RbErO$_{2}$(0001) (R$\bar{3}$m)/La$_{2}$O$_{3}$(0001) (P$\bar{3}$m1) heterostructure / r2SCAN+rVV10 with HSE06 band edges (remark: 4f levels left out) / valence band step from La$_{2}$O$_{3}$ to RbErO$_{2}$: 3.78 eV / conduction band step from La$_{2}$O$_{3}$ to RbErO$_{2}$: 3.60 eV
Bi$_{2}$Te$_{2}$Se(0001) (R$\bar{3}$m)/Al$_{2}$O$_{3}$(0001) (R$\bar{3}$c) interface / r2SCAN+rVV10 / work of separation per unit area: 0.412 J m-2 / shortest nearest-neighbor distance across the interface: 3.01 angstrom / potential step due to the interface dipole: -0.612 eV